First-principles data

When a surface O atom (bonded to Si, and to Mo of the adsorbate; 0.1 Å above the adsorbate-free surface's top heavy atom) beside the adsorbed product of the step O-H* + MoOCl4 → O-MoOCl3* + HCl on α-cristobalite SiO2(101) with 4.9 single silanols per nm² (coverage 0.61 per nm²) is calculated with r²SCAN+rVV10 (remark: the product may have lower forms), the bond length O-Si is 1.66 Å and the bond length O-Mo (to the adsorbate) is 1.84 Å.